| Formula | System | Theory | Largest Cl-Hf-O angle [degrees] |
|---|---|---|---|
| gaseous HfCl4(OMe2)⁺ | doublet, cation of: tetrachloro(dimethyl ether)hafnium | ωB97X-D3(BJ) | 148 |
| gaseous HfCl3(OSiH3)⁻ | doublet, anion of: trichloro(siloxo)hafnium | ωB97X-D3(BJ) | 145 |
| gaseous HfCl3(OSiMe3)⁻ | doublet, anion of: trichloro(trimethylsiloxo)hafnium | ωB97X-D3(BJ) | 143 |